Relaxed structures from a DFT study of the etch step (*Ge)3Ge(OH) + H2O(g) + NH3(g) → (*Ge)2Ge(OH)2 + *GeH + NH3(g) (H2O breaking the Ge-Ge back bond, with NH3 as the proton's relay) on Ge(111), with one H on each top Ge atom

They can include metastable forms, forms that only their symmetry keeps from distorting, and reference structures, such as a clean host or a free molecule. Many lattices were held, and may come from another functional. Learned potentials proposed many of the starting structures, and made any amorphous part.

A slab (54 Ge, 23 H, 1 N and 2 O atoms), relaxed in r2SCAN+rVV10 with the first 27 atoms held:
80
Lattice="11.9997 0 0 -5.9999 10.3921 0 0 0 27.5" pbc="T T F"
H 0 0 6
H 4 0 6
H 8 0 6
H -2 3.464 6
H 2 3.464 6
H 6 3.464 6
H -4 6.928 6
H 0 6.928 6
H 4 6.928 6
Ge 0 0 7.541
Ge 4 0 7.541
Ge 8 0 7.541
Ge -2 3.464 7.541
Ge 2 3.464 7.541
Ge 6 3.464 7.541
Ge -4 6.928 7.541
Ge 0 6.928 7.541
Ge 4 6.928 7.541
Ge 0 2.309 8.358
Ge 4 2.309 8.358
Ge 8 2.309 8.358
Ge -2 5.773 8.358
Ge 2 5.773 8.358
Ge 6 5.773 8.358
Ge -4 9.237 8.358
Ge 0 9.237 8.358
Ge 4 9.237 8.358
Ge 0.001 2.313 10.796
Ge 3.999 2.304 10.788
Ge 7.999 2.307 10.793
Ge -2 5.769 10.795
Ge 2 5.776 10.798
Ge 6.001 5.773 10.795
Ge -3.999 9.239 10.792
Ge 0.003 9.23 10.796
Ge 3.999 9.235 10.797
Ge 5.999 1.15 11.602
Ge 2 1.154 11.613
Ge 10.002 1.153 11.611
Ge 0.004 4.619 11.621
Ge 4.001 4.611 11.601
Ge 8 4.615 11.614
Ge -2.001 8.079 11.608
Ge 2.005 8.082 11.635
Ge 6.004 8.083 11.612
Ge 5.998 1.158 14.041
Ge 4.009 4.594 14.038
Ge -1.995 8.078 14.048
Ge 2.006 1.153 14.056
Ge 10.005 1.154 14.054
Ge 0.004 4.624 14.067
Ge 8.002 4.619 14.059
Ge 2.002 8.072 14.087
Ge 6.015 8.081 14.055
Ge 7.997 0.004 14.823
Ge -1.995 3.463 14.844
Ge 2.008 3.462 14.841
Ge 6.007 3.459 14.847
Ge -3.989 6.929 14.846
Ge 4.026 6.892 14.822
Ge -5.993 10.388 14.836
Ge -1.991 10.387 14.833
Ge -0.005 6.93 14.863
H 0.009 -0.001 16.389
H 7.961 0.061 16.376
H 2.025 3.448 16.393
H 6.001 3.445 16.395
H -1.995 3.455 16.396
H -3.981 6.929 16.395
H -0.025 6.932 16.408
H -1.979 10.386 16.384
O 4.105 6.677 16.6
H 4.001 7.534 17.117
H 2.705 6.049 17.583
H 3.013 9.529 17.942
O 1.966 6.077 18.224
H 1.683 5.165 18.33
N 3.483 8.695 18.279
H 2.786 8.107 18.732
H 4.157 8.982 18.979

A slab (54 Ge, 23 H, 1 N and 2 O atoms), relaxed in r2SCAN+rVV10 with the first 27 atoms held:
80
Lattice="11.9997 0 0 -5.9999 10.3921 0 0 0 27.5" pbc="T T F"
H 0 0 6
H 4 0 6
H 8 0 6
H -2 3.464 6
H 2 3.464 6
H 6 3.464 6
H -4 6.928 6
H 0 6.928 6
H 4 6.928 6
Ge 0 0 7.541
Ge 4 0 7.541
Ge 8 0 7.541
Ge -2 3.464 7.541
Ge 2 3.464 7.541
Ge 6 3.464 7.541
Ge -4 6.928 7.541
Ge 0 6.928 7.541
Ge 4 6.928 7.541
Ge 0 2.309 8.358
Ge 4 2.309 8.358
Ge 8 2.309 8.358
Ge -2 5.773 8.358
Ge 2 5.773 8.358
Ge 6 5.773 8.358
Ge -4 9.237 8.358
Ge 0 9.237 8.358
Ge 4 9.237 8.358
Ge 0.001 2.309 10.792
Ge 3.999 2.306 10.792
Ge 8 2.319 10.8
Ge -2.011 5.766 10.799
Ge 2 5.771 10.791
Ge 6.011 5.764 10.801
Ge -4.001 9.238 10.794
Ge -0.005 9.238 10.789
Ge 4.001 9.235 10.79
Ge 2 1.155 11.615
Ge 6.003 1.153 11.605
Ge 10 1.15 11.601
Ge 0 4.619 11.603
Ge 4.002 4.615 11.604
Ge -2 8.078 11.606
Ge 1.998 8.081 11.595
Ge 6 8.076 11.607
Ge 8.002 4.615 11.672
Ge 6.001 1.156 14.045
Ge 10.005 1.15 14.037
Ge -0.001 4.609 14.041
Ge 4.008 4.602 14.046
Ge -2.001 8.081 14.046
Ge 1.984 8.09 14.035
Ge 6.029 8.089 14.049
Ge 2.005 1.152 14.058
Ge 8.011 4.616 14.142
Ge 0.001 0 14.836
Ge 8.004 0.002 14.826
Ge 2.003 3.464 14.829
Ge -0.002 6.918 14.827
Ge 4.008 6.937 14.769
Ge -1.99 10.387 14.834
Ge -1.973 3.441 14.863
Ge 5.994 3.452 14.864
Ge -3.987 6.942 14.872
H -1.86 3.371 16.4
H 5.918 3.402 16.409
H 1.999 3.466 16.382
H 0.013 6.919 16.381
H -3.977 7.068 16.41
H -5.998 10.389 16.387
H -1.983 10.384 16.385
H 2.006 10.39 16.378
O 4.053 6.994 16.597
H 3.179 6.801 16.957
O 8.238 4.713 17.503
H 8.105 3.816 17.823
H 7.506 5.243 17.913
H 5.517 6.572 17.906
N 6.246 6.355 18.588
H 6.695 7.232 18.829
H 5.783 6.026 19.429

A slab (54 Ge, 23 H, 1 N and 2 O atoms), relaxed in r2SCAN+rVV10 with the first 27 atoms held:
80
Lattice="11.9997 0 0 -5.9999 10.3921 0 0 0 27.5" pbc="T T F"
H 0 0 6
H 4 0 6
H 8 0 6
H -2 3.464 6
H 2 3.464 6
H 6 3.464 6
H -4 6.928 6
H 0 6.928 6
H 4 6.928 6
Ge 0 0 7.541
Ge 4 0 7.541
Ge 8 0 7.541
Ge -2 3.464 7.541
Ge 2 3.464 7.541
Ge 6 3.464 7.541
Ge -4 6.928 7.541
Ge 0 6.928 7.541
Ge 4 6.928 7.541
Ge 0 2.309 8.358
Ge 4 2.309 8.358
Ge 8 2.309 8.358
Ge -2 5.773 8.358
Ge 2 5.773 8.358
Ge 6 5.773 8.358
Ge -4 9.237 8.358
Ge 0 9.237 8.358
Ge 4 9.237 8.358
Ge 0.001 2.314 10.797
Ge 4 2.309 10.795
Ge 8 2.308 10.794
Ge -1.994 5.765 10.796
Ge 1.997 5.772 10.804
Ge 5.999 5.767 10.794
Ge -3.995 9.244 10.781
Ge 0.006 9.232 10.797
Ge 3.992 9.234 10.797
Ge 2.001 1.155 11.611
Ge 6.002 1.15 11.61
Ge 10.002 1.153 11.609
Ge 0.004 4.616 11.644
Ge 3.999 4.616 11.622
Ge 8.002 4.615 11.613
Ge -2.002 8.08 11.589
Ge 2.003 8.075 11.647
Ge 6.007 8.085 11.579
Ge -1.998 8.076 14.016
Ge 6.032 8.091 14.006
Ge 2.009 1.165 14.053
Ge 6.001 1.15 14.054
Ge 10.005 1.155 14.051
Ge 0.005 4.614 14.096
Ge 3.998 4.585 14.071
Ge 8.001 4.612 14.056
Ge 1.991 8.064 14.107
Ge -3.988 6.927 14.82
Ge 4.052 6.911 14.786
Ge -5.989 10.387 14.819
Ge -1.998 10.375 14.823
Ge 2.007 10.39 14.835
Ge 2 3.456 14.887
Ge 6.009 3.455 14.855
Ge 9.999 3.458 14.858
Ge -0.03 6.924 14.859
H 8.016 0.038 16.39
H 2.026 3.4 16.426
H 6.018 3.441 16.403
H 9.983 3.44 16.407
H -3.99 6.953 16.37
H -0.158 6.973 16.391
H -1.988 10.355 16.376
H 6.005 10.356 16.372
O 4.267 6.811 16.596
H 4.507 7.668 16.968
H 2.743 6.04 17.379
O 1.829 5.793 17.593
H 0.718 9.055 17.805
H 1.452 6.622 17.945
N 0.697 8.356 18.542
H -0.28 8.206 18.77
H 1.128 8.778 19.358

A slab (54 Ge, 23 H, 1 N and 2 O atoms), relaxed in r2SCAN+rVV10 with the first 27 atoms held:
80
Lattice="11.9997 0 0 -5.9999 10.3921 0 0 0 27.5" pbc="T T F"
H 0 0 6
H 4 0 6
H 8 0 6
H -2 3.464 6
H 2 3.464 6
H 6 3.464 6
H -4 6.928 6
H 0 6.928 6
H 4 6.928 6
Ge 0 0 7.541
Ge 4 0 7.541
Ge 8 0 7.541
Ge -2 3.464 7.541
Ge 2 3.464 7.541
Ge 6 3.464 7.541
Ge -4 6.928 7.541
Ge 0 6.928 7.541
Ge 4 6.928 7.541
Ge 0 2.309 8.358
Ge 4 2.309 8.358
Ge 8 2.309 8.358
Ge -2 5.773 8.358
Ge 2 5.773 8.358
Ge 6 5.773 8.358
Ge -4 9.237 8.358
Ge 0 9.237 8.358
Ge 4 9.237 8.358
Ge 0 2.31 10.795
Ge 4.001 2.314 10.796
Ge 7.999 2.309 10.794
Ge -1.999 5.773 10.794
Ge 2.002 5.777 10.798
Ge 5.996 5.772 10.795
Ge -3.994 9.238 10.789
Ge 0 9.238 10.794
Ge 3.997 9.238 10.794
Ge 2.002 1.154 11.606
Ge 6 1.154 11.611
Ge 10.001 1.154 11.613
Ge 0.003 4.62 11.613
Ge 3.998 4.621 11.631
Ge 8 4.619 11.608
Ge -1.996 8.081 11.615
Ge 1.999 8.084 11.623
Ge 6.005 8.085 11.596
Ge 2.001 1.149 14.045
Ge 8.003 4.621 14.05
Ge 6.022 8.097 14.03
Ge 6.004 1.148 14.052
Ge 10 1.15 14.056
Ge 0 4.625 14.056
Ge 4.004 4.629 14.082
Ge -1.994 8.079 14.06
Ge 1.998 8.087 14.068
Ge 0.006 0 14.84
Ge -1.996 3.461 14.835
Ge 2 3.457 14.829
Ge 6.006 3.457 14.83
Ge -3.998 6.928 14.837
Ge 4.032 6.963 14.832
Ge -1.997 10.39 14.839
Ge 8.001 0 14.853
Ge 0.004 6.929 14.858
H 4.004 -0.001 16.39
H 7.997 0.014 16.402
H 1.976 3.407 16.385
H 6.026 3.431 16.383
H -1.993 3.462 16.387
H 0.002 6.92 16.407
H 7.997 6.926 16.388
H -5.98 10.385 16.388
O 4.219 7.111 16.604
H 3.546 6.591 17.108
H 2.407 4.728 17.959
H 5.61 6.048 17.975
O 2.813 5.539 18.28
H 6.073 4.54 18.416
H 3.727 5.286 18.581
N 5.525 5.342 18.706
H 5.957 5.715 19.545

A slab (54 Ge, 20 H and 2 O atoms), relaxed in r2SCAN+rVV10 with the first 27 atoms held:
76
Lattice="11.9997 0 0 -5.9999 10.3921 0 0 0 27.5" pbc="T T F"
H 0 0 6
H 4 0 6
H 8 0 6
H -2 3.464 6
H 2 3.464 6
H 6 3.464 6
H -4 6.928 6
H 0 6.928 6
H 4 6.928 6
Ge 0 0 7.541
Ge 4 0 7.541
Ge 8 0 7.541
Ge -2 3.464 7.541
Ge 2 3.464 7.541
Ge 6 3.464 7.541
Ge -4 6.928 7.541
Ge 0 6.928 7.541
Ge 4 6.928 7.541
Ge 0 2.309 8.358
Ge 4 2.309 8.358
Ge 8 2.309 8.358
Ge -2 5.773 8.358
Ge 2 5.773 8.358
Ge 6 5.773 8.358
Ge -4 9.237 8.358
Ge 0 9.237 8.358
Ge 4 9.237 8.358
Ge -3.945 9.269 10.749
Ge -0.008 2.314 10.797
Ge 4.007 2.343 10.813
Ge 7.991 2.303 10.796
Ge -1.999 5.761 10.797
Ge 1.992 5.768 10.816
Ge 5.999 5.771 10.796
Ge 0.029 9.227 10.811
Ge 3.997 9.236 10.795
Ge 6.061 8.115 11.475
Ge 5.993 1.149 11.621
Ge 2.004 1.165 11.587
Ge 9.994 1.15 11.613
Ge 7.995 4.611 11.616
Ge -1.989 8.075 11.588
Ge -0.004 4.613 11.654
Ge 3.994 4.655 11.695
Ge 2.026 8.059 11.685
Ge 6.115 8.13 13.866
Ge 1.963 1.112 14.013
Ge -2.055 8.056 14.016
Ge 5.958 1.127 14.063
Ge 9.952 1.132 14.057
Ge -0.019 4.6 14.108
Ge 7.964 4.58 14.06
H 4.79 7.373 14.1
Ge 3.954 4.556 14.169
Ge 1.92 8.068 14.155
Ge 7.966 6.896 14.808
Ge -2.049 10.352 14.824
Ge 5.965 10.363 14.792
Ge 1.948 3.363 14.879
Ge 5.981 3.419 14.885
Ge 9.971 3.438 14.856
Ge -0.107 6.921 14.876
Ge 1.956 10.386 14.88
Ge 3.398 6.588 15.458
H 6.003 10.273 16.342
H 7.971 0.048 16.428
H 1.922 3.217 16.413
H 6.042 3.393 16.432
H 9.953 3.424 16.405
H -0.23 6.971 16.413
H 7.912 6.978 16.353
H 5.103 7.956 16.353
H -2.059 10.346 16.373
O 2.277 5.869 16.678
O 4.493 7.292 16.695
H 2.509 6.228 17.544

A slab (54 Ge, 23 H, 1 N and 2 O atoms), relaxed in r2SCAN+rVV10 with the first 27 atoms held:
80
Lattice="11.9997 0 0 -5.9999 10.3921 0 0 0 27.5" pbc="T T F"
H 0 0 6
H 4 0 6
H 8 0 6
H -2 3.464 6
H 2 3.464 6
H 6 3.464 6
H -4 6.928 6
H 0 6.928 6
H 4 6.928 6
Ge 0 0 7.541
Ge 4 0 7.541
Ge 8 0 7.541
Ge -2 3.464 7.541
Ge 2 3.464 7.541
Ge 6 3.464 7.541
Ge -4 6.928 7.541
Ge 0 6.928 7.541
Ge 4 6.928 7.541
Ge 0 2.309 8.358
Ge 4 2.309 8.358
Ge 8 2.309 8.358
Ge -2 5.773 8.358
Ge 2 5.773 8.358
Ge 6 5.773 8.358
Ge -4 9.237 8.358
Ge 0 9.237 8.358
Ge 4 9.237 8.358
Ge 0.001 2.313 10.795
Ge 4.003 2.31 10.794
Ge 8 2.311 10.793
Ge -1.995 5.771 10.796
Ge 2.005 5.77 10.799
Ge 6.002 5.776 10.798
Ge -3.994 9.239 10.794
Ge 0.005 9.233 10.791
Ge 4.007 9.235 10.796
Ge 6.003 1.15 11.604
Ge 2.003 1.157 11.608
Ge 10.001 1.155 11.606
Ge 0.006 4.618 11.624
Ge 4.007 4.617 11.625
Ge 8.003 4.619 11.612
Ge -1.993 8.08 11.609
Ge 2.006 8.081 11.613
Ge 6.009 8.084 11.62
Ge 6.004 1.145 14.043
Ge 9.999 1.155 14.047
Ge 2.006 1.159 14.05
Ge 0.008 4.618 14.07
Ge 4.005 4.612 14.074
Ge 8.004 4.615 14.055
Ge -1.991 8.078 14.05
Ge 1.991 8.088 14.054
Ge 6.004 8.08 14.065
Ge 0.005 0.004 14.825
Ge 6.007 3.447 14.834
Ge -1.995 3.46 14.845
Ge -3.99 6.927 14.836
Ge 3.986 6.936 14.839
Ge -1.996 10.387 14.834
Ge 2.003 10.39 14.84
Ge 2.006 3.46 14.859
Ge 0.005 6.928 14.854
H 0.004 0.034 16.378
H 8.001 0.004 16.389
H 2.008 3.442 16.408
H 6.023 3.394 16.385
H 9.994 3.454 16.397
H -3.964 6.931 16.389
H 0.002 6.941 16.402
H -1.994 10.386 16.386
O 3.873 7.027 16.624
H 4.505 6.395 17.044
H 6.526 5.209 17.596
O 5.777 5.663 17.991
H 5.143 8.437 17.97
H 6.679 8.974 18.136
H 6.098 6.565 18.258
N 5.992 8.337 18.525
H 5.786 8.655 19.465

A slab (54 Ge, 23 H, 1 N and 2 O atoms), relaxed in r2SCAN+rVV10 with the first 27 atoms held:
80
Lattice="11.9997 0 0 -5.9999 10.3921 0 0 0 27.5" pbc="T T F"
H 0 0 6
H 4 0 6
H 8 0 6
H -2 3.464 6
H 2 3.464 6
H 6 3.464 6
H -4 6.928 6
H 0 6.928 6
H 4 6.928 6
Ge 0 0 7.541
Ge 4 0 7.541
Ge 8 0 7.541
Ge -2 3.464 7.541
Ge 2 3.464 7.541
Ge 6 3.464 7.541
Ge -4 6.928 7.541
Ge 0 6.928 7.541
Ge 4 6.928 7.541
Ge 0 2.309 8.358
Ge 4 2.309 8.358
Ge 8 2.309 8.358
Ge -2 5.773 8.358
Ge 2 5.773 8.358
Ge 6 5.773 8.358
Ge -4 9.237 8.358
Ge 0 9.237 8.358
Ge 4 9.237 8.358
Ge -3.951 9.262 10.75
Ge -0.009 2.311 10.797
Ge 4.007 2.33 10.809
Ge 7.993 2.302 10.796
Ge -2 5.761 10.796
Ge 1.992 5.764 10.818
Ge 5.998 5.766 10.795
Ge 0.034 9.22 10.815
Ge 3.99 9.233 10.799
Ge 6.052 8.109 11.479
Ge 5.995 1.145 11.619
Ge 9.993 1.148 11.618
Ge 2.001 1.159 11.587
Ge 7.995 4.61 11.615
Ge -1.992 8.075 11.585
Ge -0.007 4.609 11.651
Ge 3.994 4.641 11.68
Ge 2.029 8.049 11.707
Ge 6.098 8.143 13.871
Ge 1.949 1.101 14.013
Ge -2.055 8.067 14.01
Ge 5.964 1.124 14.062
Ge 9.941 1.132 14.06
Ge 3.942 4.54 14.146
Ge -0.027 4.604 14.103
Ge 7.961 4.582 14.061
H 4.785 7.372 14.125
Ge 1.915 8.082 14.187
Ge 7.963 6.905 14.792
Ge -2.051 10.361 14.823
Ge 5.951 10.363 14.805
Ge 7.954 0.007 14.912
Ge 1.936 3.355 14.864
Ge 5.974 3.421 14.877
Ge 9.967 3.439 14.854
Ge -0.118 6.922 14.878
Ge 3.385 6.557 15.453
H 7.905 6.988 16.342
H 6.006 10.268 16.348
H 1.926 3.222 16.403
H 6.024 3.403 16.425
H 9.953 3.43 16.405
H -0.272 6.963 16.411
H 5.439 7.278 16.379
H -2.063 10.346 16.374
H 7.97 0.03 16.454
O 2.186 5.954 16.669
O 4.556 7.089 16.719
H 2.668 5.686 17.462
H 1.582 7.941 18.24
H 3.176 8.246 18.162
N 2.276 8.669 18.375
H 2.277 8.912 19.36

A slab (54 Ge, 23 H, 1 N and 2 O atoms), relaxed in r2SCAN+rVV10 with the first 27 atoms held:
80
Lattice="11.9997 0 0 -5.9999 10.3921 0 0 0 27.5" pbc="T T F"
H 0 0 6
H 4 0 6
H 8 0 6
H -2 3.464 6
H 2 3.464 6
H 6 3.464 6
H -4 6.928 6
H 0 6.928 6
H 4 6.928 6
Ge 0 0 7.541
Ge 4 0 7.541
Ge 8 0 7.541
Ge -2 3.464 7.541
Ge 2 3.464 7.541
Ge 6 3.464 7.541
Ge -4 6.928 7.541
Ge 0 6.928 7.541
Ge 4 6.928 7.541
Ge 0 2.309 8.358
Ge 4 2.309 8.358
Ge 8 2.309 8.358
Ge -2 5.773 8.358
Ge 2 5.773 8.358
Ge 6 5.773 8.358
Ge -4 9.237 8.358
Ge 0 9.237 8.358
Ge 4 9.237 8.358
Ge 0 2.312 10.795
Ge 3.999 2.307 10.79
Ge 7.999 2.308 10.794
Ge -1.999 5.772 10.794
Ge 2 5.777 10.796
Ge 6 5.774 10.797
Ge -4.001 9.235 10.795
Ge -0.001 9.237 10.793
Ge 4.004 9.233 10.797
Ge 2.001 1.154 11.607
Ge 5.999 1.153 11.61
Ge 10.001 1.152 11.61
Ge 0.003 4.62 11.616
Ge 3.999 4.615 11.606
Ge 8.001 4.617 11.611
Ge -1.999 8.081 11.611
Ge 2.001 8.086 11.616
Ge 6.003 8.079 11.629
Ge 2.005 1.157 14.047
Ge 3.997 4.593 14.045
Ge 5.999 1.153 14.052
Ge 10.002 1.151 14.054
Ge 0.001 4.619 14.061
Ge 7.999 4.622 14.054
Ge -2.001 8.078 14.051
Ge 1.992 8.079 14.061
Ge 6.005 8.07 14.078
Ge 1.999 3.458 14.849
Ge 6.003 3.46 14.839
Ge 9.999 3.461 14.837
Ge -0.004 6.928 14.85
Ge 3.989 6.894 14.823
Ge -5.989 10.389 14.829
Ge -1.999 10.387 14.836
Ge 2 10.389 14.835
Ge -3.99 6.925 14.858
H 0.044 0.03 16.382
H 7.988 0.012 16.387
H 2.01 3.448 16.398
H 6.002 3.457 16.39
H 10.002 3.454 16.39
H -3.973 6.919 16.403
H -0.008 6.93 16.399
H -1.997 10.389 16.387
O 3.944 6.724 16.609
H 3.85 7.613 17.067
H 5.386 6.486 17.7
H 4.29 9.87 17.77
N 4.037 8.959 18.136
O 6.061 6.712 18.372
H 4.839 8.59 18.644
H 6.361 5.871 18.725
H 3.28 9.092 18.796

A slab (54 Ge, 23 H, 1 N and 2 O atoms), relaxed in r2SCAN+rVV10 with the first 27 atoms held:
80
Lattice="11.9997 0 0 -5.9999 10.3921 0 0 0 27.5" pbc="T T F"
H 0 0 6
H 4 0 6
H 8 0 6
H -2 3.464 6
H 2 3.464 6
H 6 3.464 6
H -4 6.928 6
H 0 6.928 6
H 4 6.928 6
Ge 0 0 7.541
Ge 4 0 7.541
Ge 8 0 7.541
Ge -2 3.464 7.541
Ge 2 3.464 7.541
Ge 6 3.464 7.541
Ge -4 6.928 7.541
Ge 0 6.928 7.541
Ge 4 6.928 7.541
Ge 0 2.309 8.358
Ge 4 2.309 8.358
Ge 8 2.309 8.358
Ge -2 5.773 8.358
Ge 2 5.773 8.358
Ge 6 5.773 8.358
Ge -4 9.237 8.358
Ge 0 9.237 8.358
Ge 4 9.237 8.358
Ge -0.002 2.309 10.793
Ge 4 2.313 10.792
Ge 7.998 2.317 10.795
Ge -2.007 5.765 10.797
Ge 2.004 5.764 10.794
Ge 6.004 5.774 10.809
Ge -4.008 9.235 10.8
Ge -0.004 9.238 10.776
Ge 4.012 9.233 10.799
Ge 6.001 1.149 11.592
Ge 2.002 1.156 11.607
Ge 9.997 1.153 11.604
Ge 0.001 4.617 11.61
Ge 4.007 4.618 11.633
Ge -1.995 8.081 11.586
Ge 1.998 8.082 11.573
Ge 7.998 4.617 11.654
Ge 6.002 8.075 11.665
Ge 2.013 1.156 14.047
Ge 6.003 1.154 14.022
Ge 9.999 1.157 14.043
Ge -1.998 8.081 14.013
Ge 1.988 8.095 13.997
Ge 0.003 4.613 14.052
Ge 4.019 4.599 14.086
Ge 7.994 4.615 14.112
Ge 6.031 8.078 14.137
Ge 0.006 0.022 14.835
Ge 2.003 3.461 14.846
Ge 0.005 6.933 14.805
Ge 3.972 6.939 14.809
Ge -1.983 10.381 14.814
Ge 1.998 10.389 14.817
Ge 6.009 3.427 14.88
Ge -1.992 3.458 14.852
Ge -3.949 6.925 14.888
H 0.002 0.103 16.385
H 5.983 3.276 16.412
H -1.957 3.434 16.402
H 1.99 3.446 16.398
H -3.765 7.019 16.414
H 0.027 6.955 16.36
H -1.977 10.37 16.366
H 1.993 10.365 16.368
O 3.772 7.023 16.635
H 2.829 7.051 16.842
H 5.217 5.655 17.187
O 6.183 5.656 17.159
H 6.385 6.529 17.566
H 5.222 8.325 17.9
H 6.672 9.078 17.996
N 6.16 8.253 18.288
H 6.077 8.291 19.298

A slab (54 Ge, 23 H, 1 N and 2 O atoms), relaxed in r2SCAN+rVV10 with the first 27 atoms held:
80
Lattice="11.9997 0 0 -5.9999 10.3921 0 0 0 27.5" pbc="T T F"
H 0 0 6
H 4 0 6
H 8 0 6
H -2 3.464 6
H 2 3.464 6
H 6 3.464 6
H -4 6.928 6
H 0 6.928 6
H 4 6.928 6
Ge 0 0 7.541
Ge 4 0 7.541
Ge 8 0 7.541
Ge -2 3.464 7.541
Ge 2 3.464 7.541
Ge 6 3.464 7.541
Ge -4 6.928 7.541
Ge 0 6.928 7.541
Ge 4 6.928 7.541
Ge 0 2.309 8.358
Ge 4 2.309 8.358
Ge 8 2.309 8.358
Ge -2 5.773 8.358
Ge 2 5.773 8.358
Ge 6 5.773 8.358
Ge -4 9.237 8.358
Ge 0 9.237 8.358
Ge 4 9.237 8.358
Ge 0.001 2.314 10.797
Ge 4 2.308 10.795
Ge 7.999 2.307 10.793
Ge -1.995 5.767 10.796
Ge 1.996 5.77 10.804
Ge 5.999 5.767 10.794
Ge -3.995 9.244 10.783
Ge 0.005 9.231 10.797
Ge 3.99 9.235 10.796
Ge 6.001 1.149 11.61
Ge 2.001 1.154 11.614
Ge 10.002 1.153 11.607
Ge 0.002 4.615 11.643
Ge 3.999 4.615 11.622
Ge 8.002 4.615 11.612
Ge -2.002 8.08 11.593
Ge 2.002 8.073 11.644
Ge 6.005 8.085 11.578
Ge 10.005 1.154 14.048
Ge -1.997 8.076 14.022
Ge 6.032 8.09 14.004
Ge 2.008 1.164 14.054
Ge 5.999 1.15 14.053
Ge 0.007 4.611 14.095
Ge 3.998 4.586 14.071
Ge 8.002 4.61 14.055
Ge 1.991 8.064 14.102
Ge -3.99 6.926 14.82
Ge 4.05 6.913 14.784
Ge -5.99 10.386 14.818
Ge -1.999 10.376 14.825
Ge 2.005 10.39 14.831
Ge 2.002 3.454 14.888
Ge 6.008 3.454 14.853
Ge 10 3.456 14.857
Ge -0.027 6.922 14.861
H 8.016 0.038 16.387
H 2.025 3.4 16.427
H 6.021 3.441 16.401
H 9.984 3.436 16.407
H -4.002 6.949 16.369
H -0.139 6.969 16.393
H -1.989 10.36 16.378
H 6.003 10.355 16.371
O 4.25 6.822 16.596
H 4.557 7.661 16.958
H 2.736 6.062 17.396
O 1.833 5.78 17.614
H 0.999 9.067 17.939
H 1.435 6.585 17.998
H -0.33 8.313 18.495
N 0.682 8.338 18.572
H 0.897 8.65 19.513

A slab (54 Ge, 23 H, 1 N and 2 O atoms), relaxed in r2SCAN+rVV10 with the first 27 atoms held:
80
Lattice="11.9997 0 0 -5.9999 10.3921 0 0 0 27.5" pbc="T T F"
H 0 0 6
H 4 0 6
H 8 0 6
H -2 3.464 6
H 2 3.464 6
H 6 3.464 6
H -4 6.928 6
H 0 6.928 6
H 4 6.928 6
Ge 0 0 7.541
Ge 4 0 7.541
Ge 8 0 7.541
Ge -2 3.464 7.541
Ge 2 3.464 7.541
Ge 6 3.464 7.541
Ge -4 6.928 7.541
Ge 0 6.928 7.541
Ge 4 6.928 7.541
Ge 0 2.309 8.358
Ge 4 2.309 8.358
Ge 8 2.309 8.358
Ge -2 5.773 8.358
Ge 2 5.773 8.358
Ge 6 5.773 8.358
Ge -4 9.237 8.358
Ge 0 9.237 8.358
Ge 4 9.237 8.358
Ge -0.001 2.311 10.795
Ge 4 2.312 10.795
Ge 8 2.308 10.793
Ge -1.997 5.772 10.794
Ge 2.003 5.771 10.799
Ge 5.998 5.773 10.797
Ge -3.999 9.237 10.793
Ge 0 9.234 10.791
Ge 4.002 9.235 10.796
Ge 2.001 1.155 11.608
Ge 6 1.15 11.602
Ge 10.002 1.153 11.613
Ge 0.004 4.618 11.621
Ge 4.004 4.618 11.631
Ge 8.001 4.618 11.606
Ge -1.999 8.08 11.609
Ge 2.001 8.081 11.612
Ge 6.005 8.081 11.618
Ge 6.004 1.144 14.041
Ge 2.001 1.158 14.049
Ge 8.003 4.616 14.047
Ge 9.999 1.152 14.057
Ge 0.006 4.619 14.066
Ge 4.003 4.614 14.08
Ge -1.995 8.078 14.052
Ge 1.989 8.085 14.054
Ge 5.999 8.079 14.063
Ge 6.011 3.447 14.828
Ge -1.999 3.463 14.842
Ge -3.996 6.926 14.838
Ge 3.982 6.937 14.846
Ge -5.993 10.391 14.834
Ge -1.999 10.389 14.828
Ge 2.001 10.388 14.843
Ge 2.004 3.458 14.858
Ge 0.001 6.928 14.854
H 0.018 0.017 16.387
H 7.99 0.002 16.392
H 1.998 3.438 16.407
H 6.042 3.39 16.378
H 9.983 3.466 16.394
H -3.979 6.914 16.392
H -0.007 6.934 16.403
H -1.994 10.39 16.38
O 3.871 7.049 16.627
H 4.438 6.374 17.069
H 6.302 5.002 17.754
O 5.577 5.535 18.095
H 5.272 8.403 18.102
H 6.874 8.688 18.238
H 5.973 6.403 18.374
N 6.102 8.168 18.642
H 5.967 8.518 19.583

A slab (54 Ge, 20 H and 2 O atoms), relaxed in r2SCAN+rVV10 with the first 27 atoms held:
76
Lattice="11.9997 0 0 -5.9999 10.3921 0 0 0 27.5" pbc="T T F"
H 0 0 6
H 4 0 6
H 8 0 6
H -2 3.464 6
H 2 3.464 6
H 6 3.464 6
H -4 6.928 6
H 0 6.928 6
H 4 6.928 6
Ge 0 0 7.541
Ge 4 0 7.541
Ge 8 0 7.541
Ge -2 3.464 7.541
Ge 2 3.464 7.541
Ge 6 3.464 7.541
Ge -4 6.928 7.541
Ge 0 6.928 7.541
Ge 4 6.928 7.541
Ge 0 2.309 8.358
Ge 4 2.309 8.358
Ge 8 2.309 8.358
Ge -2 5.773 8.358
Ge 2 5.773 8.358
Ge 6 5.773 8.358
Ge -4 9.237 8.358
Ge 0 9.237 8.358
Ge 4 9.237 8.358
Ge -3.946 9.268 10.75
Ge -0.009 2.316 10.797
Ge 4.005 2.341 10.811
Ge 7.991 2.303 10.795
Ge -1.998 5.762 10.797
Ge 1.993 5.769 10.816
Ge 5.999 5.77 10.796
Ge 0.03 9.226 10.811
Ge 3.996 9.236 10.796
Ge 6.059 8.114 11.475
Ge 5.992 1.149 11.618
Ge 2.001 1.164 11.587
Ge 9.993 1.151 11.614
Ge 7.996 4.611 11.615
Ge -1.989 8.076 11.587
Ge -0.003 4.615 11.655
Ge 3.994 4.652 11.691
Ge 2.027 8.058 11.688
Ge 6.112 8.135 13.865
Ge 1.957 1.109 14.013
Ge -2.048 8.061 14.014
Ge 5.96 1.126 14.06
Ge 9.952 1.135 14.058
Ge -0.016 4.605 14.108
Ge 7.965 4.582 14.059
H 4.798 7.364 14.109
Ge 3.952 4.547 14.164
Ge 1.93 8.067 14.162
Ge 7.97 6.901 14.799
Ge -2.049 10.357 14.82
Ge 5.961 10.363 14.798
Ge 1.946 3.359 14.878
Ge 5.983 3.419 14.882
Ge 9.973 3.443 14.854
Ge -0.102 6.925 14.878
Ge 1.957 10.387 14.88
Ge 3.405 6.57 15.463
H 7.915 6.98 16.345
H 6.005 10.27 16.345
H 7.967 0.055 16.428
H 1.925 3.22 16.412
H 6.038 3.4 16.429
H 9.955 3.428 16.404
H -0.233 6.976 16.413
H 5.242 7.753 16.368
H -2.058 10.349 16.37
O 2.25 5.894 16.675
O 4.517 7.222 16.713
H 2.527 6.189 17.551
